Computed values

With rev-vdW-DF2//r2SCAN+rVV10, we obtain for H2O adsorbed on a full inhibitor layer of methanesulfonic acid (bound by MeSO3H + OH* → CH3SO3* + H2O; 4.2 per nm²) on amorphous HfO2 with 6.7 OH per nm² (1.19 nm² cell) (remark: r2SCAN+rVV10 missed its lab check on layers' densities and losses; one patch of a glass that a learned potential made) a molecular E_ads, negative for exothermic adsorption of -0.81 eV.

Calculations on off-center Cl on La's site in LaSi2 (space group I4_1/amd) with DFT (r2SCAN) (remark: another form has nearly the same energy) yield a ΔV_rel, 216-site supercell of 2.9 Å³, a minimum interatomic distance between the defect atom and Si of 2.80 Å, a Δr(Cl), displacement of the defect atom from the site centre of 0.93 Å and a Bader charge on the Cl point-defect atom of -0.73 e.

Calculations on the gas-phase reaction BCl2(acac) → BCl(acac) + Cl (acac: acetylacetonato) with a collision-limit estimate on ωB97M-V//PBE0-D3(BJ) (remark: not checked against measurements) yield a log10 k_∞ (s⁻¹), upper bound, 200 °C of -19.3, a log10 k_∞ (s⁻¹), upper bound, 300 °C of -12.9 and a log10 k_∞ (s⁻¹), upper bound, 400 °C of -8.4.

Calculations on the Mo–Cd pair (neutral atoms, isolated) (pair potential normalized to the Coulomb repulsion of the bare nuclei, lowest electronic state obtained) with scalar-relativistic r2SCAN (remark: not checked against measurements) yield a screening function at r = 2.4 Å of 3.34e-05, a screening function at r = 2.6 Å of -1.32e-05 and a screening function at r = 2.8 Å of -3.34e-05.

Calculations on the elementary step CHCHCHCHCCC* + * → CCHCHCHCCC* + H* on Mo(110) with RPBE//rev-vdW-DF2 yield a transition-state energy relative to the adsorbed reactant of 0.44 eV.

Calculations on the reaction CHC* → CH* + C* on Co/Si-terminated CoSi(100) precovered with 12.8 Si per nm² (1.17 nm² cell) with optB88-vdW//rev-vdW-DF2 (remark: the same calculation in rev-vdW-DF2 missed its lab check on clean surfaces' barriers; the barrier may be too high, as the path starts above the reactants' lowest state) yield a transition-state energy relative to the adsorbed reactant of 1.31 eV and a TS energy shift, covered minus clean surface, gas-referenced of -0.19 eV.

With ωB97M-V/SMD//B3LYP-D4, we obtain for the first intermediate in the aqueous cleavage of the Si-N bond of Si(NH2)2(OH)-NHSiH3 (a cluster model of silicon nitride) by acid hydrolysis with H3O⁺ (3 further explicit waters, etchant at 1 mol/L, associative path; at this point: adduct) a Wiberg bond index of the Si–N bond to the leaving group of 0.77, an intrinsic atomic orbital (IAO) charge on the Si center of 1.77 e and a leaving N atom charge (IAO) of -1.19 e.

Calculations on the Σ3 (55-1)//(117) asymmetric [1-10] tilt boundary of a rock-salt TaC bicrystal with DFT (PBEsol) (remark: not checked against measurements; a lower structure may exist) yield a work of separation of the interface of 4.31 J m⁻².

Calculations on the reaction BH3(g) → BH2* + H* (dissociative adsorption) at two top atoms that surface each other across a trough (bare Si and bare Si) on H/Si(110) surface, H-covered everywhere but the reaction site (cell cross-section 1.25 nm² parallel to the surface) with r2SCAN+rVV10 yield a change in zero-point energy from the separated reactants to the product of 0.05 eV.

With ωB97X-D3(BJ), we obtain for the gas-phase conversion of WF6 to W(NH2NH)F5 via protonolysis by N2H4 with release of HF a reacting W-F bond length in reactant 1 of 1.84 Å, a Mayer bond order (MBO) of the reactive W–F bond in the first reactant of 1.09, a Hirshfeld atomic charge on tungsten in reactant 1 of 0.99 e, a H–N bond length (reacting bond, second reactant) of 1.02 Å and a H-N Mayer BO (reacting bond, reactant 2) of 0.99.

With r2SCAN-D4//ωB97X-D3(BJ), we obtain for the gas-phase dissociative ionization e⁻ + GeMeF3 → GeF3 + CH3⁺ + 2 e⁻ (remark: not checked against measurements) a reaction threshold energy from thermochemistry at 0 K of 13.55 eV.

With r2SCAN ΔSCF, we obtain for a Zn atom (with a share of the trapped electrons; neighbours O at 2.02, 2.05 and 2.09 Å; nearest metal Ga at 2.38 Å; 1.51 Å from the defect) at an O vacancy (charge 0; the missing O was bonded to 1 In, 1 Ga and 2 Zn; nearest metals Zn at 1.5 Å, Ga at 2.0 Å, Zn at 2.3 Å, In at 2.9 Å and Ga at 3.3 Å) in am-InGaZnO4 (remark: not checked against measurements; a learned potential made the glass) a zinc 2p core-level binding energy minus its mean value in the film without defects of -0.01 eV.